DFT results

formula & system & theory & remark & oxygen-17 quadrupolar coupling C_Q [MHz] \\
\hline
InGaZnO$_{4}$ (amorphous, low density, 5.53 g/cm³) & O atom (bonded to 1 Ga and 3 Zn at 1.84 to 2.21 Å), defect-free, melt-quenched sample 5 & LAK on r2SCAN geometries & such values missed their lab check; a learned potential made the glass & -4.26 \\